DFT results

With r2SCAN meta-GGA, we obtain for MgCdZnS₃ (P3m1) (-1.2% (0001) biaxial strain) an out-of-plane strain normal to (0001) of 0.932 %.
Calculations on Nb₂Ru (P-3m1) with r2SCAN-L yield a N(E) within ~0.2 eV of E_F of 0.471 states/eV per atom.
With DFT-LDA, we obtain for Ba₄Sr₂Te₅S (Cm) a hole effective mass (harmonic mean over directions) of 0.370 mₑ.
Calculations on HfCo2Au (P4/mmm) with PET-OMat-S (machine-learned potential) yield an isotropic shear modulus μ (Hill approximation) of 90.09 GPa, a Young's modulus (Voigt–Reuss–Hill average) of 229.7 GPa, a second-order elastic constant C11 of 265.4 GPa, a second-order elastic constant C12 of 114.4 GPa, a second-order elastic constant C13 of 130.3 GPa and a second-order elastic constant C33 of 247.8 GPa.
With SevenNet-l3i5 (machine-learned potential), we obtain for Ag₂RuBr₆ (Fm-3m) (constrained to the K₂RuBr₆ lattice) a lowest zone-center optical phonon frequency (negative if imaginary) of -74.11 cm-1.
With r2SCAN meta-GGA, we obtain for RuCuAl₆ (Cmmm) a N(E) within ~0.2 eV of E_F of 0.364 states/eV per atom.
With GGA-PBEsol, we obtain for BaMgPdCd (R3m) a N(E) within ~0.2 eV of E_F of 0.608 states/eV per atom, an average Fermi velocity of 5.036 10⁵ m/s, an isotropic shear modulus μ (Hill approximation) of 15.96 GPa, a Young's modulus (Voigt–Reuss–Hill average) of 41.95 GPa, a second-order elastic constant C11 of 73.79 GPa and a second-order elastic constant C12 of 36.26 GPa.
Calculations on elemental sodium (P6₃/mmc) with GGA-PBEsol yield a N(E) within ~0.4 eV of E_F of 0.461 states/eV per atom, an isotropic shear modulus μ (Hill approximation) of 2.74 GPa, a Young's modulus (Voigt–Reuss–Hill average) of 7.38 GPa, a second-order elastic constant C11 of 11.64 GPa, a second-order elastic constant C12 of 7.68 GPa and a second-order elastic constant C13 of 4.81 GPa. In the lab, Na (bcc, Im-3m) shows a shear modulus of 2.53 GPa (298 K) and a Young's modulus of 6.79 GPa.
Calculations on BeHg₃TeS₃ (R3m) with optB88-vdW (remark: doubtful: the gap is so narrow that the bands may be inverted) yield a CBM effective mass of 0.06 mₑ.
With r2SCAN+D3(BJ), we obtain for BaLa2Hg3 (P4/mmm) (on the lattice of CaLa2Hg3) a N(E) within ~0.2 eV of E_F of 0.919 states/eV per atom.
With DFT-LDA, we obtain for ScW (P4/nmm) a calculated band gap of 0.00 eV.
With WC, we obtain for PbHg₃Te₄ (P-43m) an isotropic shear modulus μ (Hill approximation) of 3.66 GPa, a Young's modulus (Voigt–Reuss–Hill average) of 10.64 GPa, a second-order elastic constant C11 of 43.33 GPa, a second-order elastic constant C12 of 33.70 GPa, a second-order elastic constant C44 of 3.05 GPa and a VRH Poisson's ratio of 0.452.
Calculations on NiCoS₂ (P-4m2) with rVV10 yield a ΔH_f of -0.40 eV per atom.
Calculations on germanium disulphide (P4₂/nmc) with DD-PBE0 yield a calculated direct band gap of 2.576 eV.
Calculations on Mg4Ag3In (P4/mmm) with SCAN+rVV10 yield a cell volume per atom of 18.3 Å^3/atom.
With HSE06 hybrid DFT, we obtain for CuGaGe (F-43m) a N(E) within ~0.2 eV of E_F of 0.281 states/eV per atom, an average Fermi velocity of 12.84 10⁵ m/s, an isotropic shear modulus μ (Hill approximation) of 25.56 GPa, a Young's modulus (Voigt–Reuss–Hill average) of 69.79 GPa, a second-order elastic constant C11 of 109.1 GPa and a second-order elastic constant C12 of 74.66 GPa.